formula  system  method  remark  per-cell infrared absorption intensity for light polarized normal to the surface [km/mol]
bare Si(100), with buckled dimers (p(2×2))  band of the antisymmetric C-H stretch of CH3 bonded to N (the higher in wavenumber of 2 such; 2 modes per cell) at the reacting site after the step SiMe3(NMe2) → SiMe3* + NMe2*, 1.2 nm² cell  rev-vdW-DF2  not checked against measurements; the product may have lower forms  8.8